Calculated properties

Task: estimate the r²SCAN result for Mg3Cd3Se5Te (P3m1).
Answer: lattice constant a 4.333 Å and lattice constant c 21.09 Å

Task: estimate the r²SCAN result for an iridium dopant on a cobalt site (12-fold site) in antiperovskite tetracobalt nitride (1-in-32 replacement).
Answer: lattice constant a 3.714 Å, mean distance from the doped site to its 12 nearest neighbours 2.626 Å and change in volume per atom 0.769 %

Task: estimate the r²SCAN result for a tin dopant on a platinum site in PtSbTe (P2₁3) (1-in-8 replacement).
Answer: lattice constant a 6.693 Å, mean distance from the doped site to its 6 nearest neighbours 2.978 Å and change in volume per atom 4.089 %

Q: What does r²SCAN give for a niobium dopant on a vanadium site (site 3 of 3) in V₁₀Si₆C (P-31m) (1-in-20 replacement)?
A: The lattice constant a is 7.127 Å, the lattice constant c is 4.810 Å, the mean distance from the doped site to its nearest neighbour is 2.168 Å and the change in volume per atom is 1.198 %.

Q: What does r²SCAN give for a zinc dopant on a palladium site (site 1 of 3) in Sr₂Pd₄CuGa₃ (P-4m2) (25% Zn substitution)?
A: The lattice constant a is 4.395 Å, the lattice constant c is 10.22 Å, the mean distance from the doped site to its 4 nearest neighbours is 2.550 Å and the change in volume per atom is 0.977 %.

Task: estimate the r²SCAN result for a selenium dopant on a silver site in orthorhombic silver aluminium oxide (1-in-8 replacement).
Answer: lattice constant a 5.526 Å, lattice constant b 6.882 Å, lattice constant c 5.436 Å, mean distance from the doped site to its 4 nearest neighbours 2.477 Å and change in volume per atom 1.442 %

Task: estimate the r²SCAN+rVV10 result for Ca substituting for Ti in ZrTiSe4 (P2/m) (1 in 4).
Answer: lattice constant a 6.031 Å, lattice constant b 3.753 Å, lattice constant c 6.471 Å, mean distance from the doped site to its 6 nearest neighbours 2.849 Å and change in volume per atom 2.419 %

Task: estimate the r²SCAN result for Mg substituting for Al (site 3 of 3) in In2Ga2Al3N7 (Cm) (1 in 6).
Answer: lattice constant a 23.24 Å, lattice constant b 3.235 Å, lattice constant c 4.641 Å, mean distance from the doped site to its 4 nearest neighbours 2.077 Å and change in volume per atom 1.642 %